Compound; System; Theory; Remark; Net s spin on the atom (in its PAW sphere) [electrons]; Net p spin on the atom (in its PAW sphere) [electrons]; Net d spin on the atom (in its PAW sphere) [electrons]
amorphous form of InGaZnO4; "In atom (neighbours O at 2.06, 2.07, 2.12, 2.17, 2.34 and 2.55 Å; nearest metal Ga at 2.89 Å; 3.3 Å from the defect) at interstitial H (charge 0; as H on metal; nearest metals Zn at 1.8 Å, Zn at 2.3 Å, In at 3.2 Å, Ga at 3.2 Å and In at 3.3 Å)"; HSE06 on r2SCAN geometries; "a learned potential made the glass; the structure isn't a minimum in HSE06; this form is never the stable one in HSE06"; -0.001; -0.001; 0.000